Calculated properties

| Formula | Space group | Theory | Remark | Result |
|---|---|---|---|---|
| Ti₃Ir₂ZnGa₂Al | Amm2 | SevenNet-0 (machine-learned potential) | - | arithmetic mean of the Voigt and Reuss shear moduli 28.98 GPa; Young's modulus (Voigt–Reuss–Hill average) 80.82 GPa; Poisson's ratio (Hill) 0.394; longitudinal sound velocity v_l (polycrystalline) 4.249 km/s; transverse sound velocity v_t of the polycrystalline aggregate 1.776 km/s; Debye temperature Θ_D from the average sound velocity 241.1 K |
| ordered In₀.₇₅Ga₀.₂₅N | P-4m2 | HSE06 | - | computed direct band gap 0.709 eV |
| B2Cl3I3 | Pm | LDA | - | arithmetic mean of the Voigt and Reuss shear moduli 3.20 GPa; Young's modulus (Voigt–Reuss–Hill average) 8.56 GPa; Poisson's ratio (Hill) 0.336 |
| LaAu₂ZnGa₂ | P-3m1 | PBEsol | - | ΔH_f -0.54 eV per atom |
| Cl | R-3m | HSE06+D3 | - | lowest zone-center optical phonon frequency (negative if imaginary) 32.61 cm⁻¹ |
| ordered SrS₀.₅Se₀.₅ | P4/mmm | TASK | - | computed direct band gap 3.850 eV |
| B2 MnZn | Pm-3m | HSE06 | without LO-TO splitting | ω_max(Γ) 200 cm⁻¹ |
| La3Tl2Ga | P-3m1 | PET-MAD-S 1.6 (machine-learned potential) | - | lowest zone-center optical phonon frequency (negative if imaginary) 31.69 cm⁻¹ |